Computed values

formula & symmetry & case & method & eQV_zz/h at the ⁷⁵As nucleus [MHz] & Voronoi spin population of the atom [electrons] \\
\hline
zinc-blende GaAs & F-43m & B on Ga's site next to a vacancy of Ga, charge -1, spin 1, about Cs symmetry, nucleus: As with 1 B at 2.16 Å and 3 Ga at 2.49 Å, 3.56 Å from the atom with the most spin & DD-PBE0 on HSE06 geometries & 28.0 & 0.027 \\